non-crystalline In–Ga–Zn oxide with [In]:[Ga]:[Zn] = 2:3:1, O atom (bonded to 1 In and 2 Ga at 1.82 to 2.17 Å), quenched structure 8, no defects
functional: r2SCAN with semicore states
remark: such values missed their lab check; a learned potential made the glass
quadrupole coupling C_Q of ¹⁷O: 4.75 MHz

amorphous Ga-Zn oxide (Ga:Zn = 2:1), O atom (bonded to 3 Ga; 2.82 Å from the defect) at an O vacancy holding one H (charge +1; as H on metal; the missing O was bonded to 2 Ga and 1 Zn; nearest metals Ga at 1.6 Å, Zn at 2.4 Å, Ga at 2.4 Å, Ga at 3.1 Å and Ga at 3.1 Å)
functional: LAK on r2SCAN geometries
remark: such values missed their lab check; a learned potential made the glass
quadrupole coupling C_Q of ¹⁷O: 5.35 MHz